1. TiSbPoO6 (space group P312): DFT-r2SCAN sizes of spin moments (with spin-orbit coupling, Ti) 0.00 μB
2. Ra2NiN2 (space group I4/mmm): DFT-r2SCAN sizes of spin moments (with spin-orbit coupling, Ni) 1.02 μB, sizes of spin moments (with spin-orbit coupling, N) 0.28 μB
3. Fr3Co2Cl8 (space group R-3m): r²SCAN+U+rVV10 sizes of spin moments (with spin-orbit coupling, Co) 2.72 μB
4. Mn2Pd3Pt3 (space group Pmmm): DFT-r2SCAN sizes of spin moments (with spin-orbit coupling, Mn) 4.10 μB
5. Li7NpS6 (space group R3): DFT-r2SCAN sizes of spin moments (with spin-orbit coupling, Np) 2.11 μB, net spin moment (with spin-orbit coupling) 1.87 μB per formula unit
6. Rb2PbPdBr6 (space group Fm-3m): r²SCAN+rVV10 sizes of spin moments (with spin-orbit coupling, Pd) 0.91 μB
7. Rb2NpO4 (space group I4/mmm): r²SCAN+U sizes of spin moments (with spin-orbit coupling, Np) 0.90 μB
8. Tl3Pu2SnTe6 (space group C2/m): r²SCAN+rVV10 sizes of spin moments (with spin-orbit coupling, Pu) 4.59 μB
9. Cs3K2NpF9 (space group P-3m1): r²SCAN+U sizes of spin moments (with spin-orbit coupling, Np) 2.45 μB, net spin moment (with spin-orbit coupling) 2.87 μB per formula unit
10. Fr2NpCl6 (space group Fm-3m): r²SCAN+rVV10 sizes of spin moments (with spin-orbit coupling, Np) 2.72 μB, net spin moment (with spin-orbit coupling) 2.87 μB per formula unit
11. Cs2NpTe3 (space group Cmcm): r²SCAN+rVV10 sizes of spin moments (with spin-orbit coupling, Np) 3.48 μB
12. Na3Sc2PuTe6 (space group C2/m): r²SCAN+rVV10 sizes of spin moments (with spin-orbit coupling, Pu) 4.76 μB
13. MnGaTaO6 (space group P42nm): r²SCAN+U sizes of spin moments (with spin-orbit coupling, Mn) 2.61 μB
14. Ni3Pt2 (space group I4/mmm): DFT-r2SCAN sizes of spin moments (with spin-orbit coupling, Ni) 0.82 μB, sizes of spin moments (with spin-orbit coupling, Pt) 0.21 μB, net spin moment (with spin-orbit coupling) 2.66 μB per formula unit
15. Cr2Ni5Ir2 (space group P-1): DFT-r2SCAN sizes of spin moments (with spin-orbit coupling, Cr) 2.45 μB, sizes of spin moments (with spin-orbit coupling, Ir) 0.41 μB
16. Ba2CoIr3O12 (space group C2/m): r²SCAN+U sizes of spin moments (with spin-orbit coupling, Co) 1.12 μB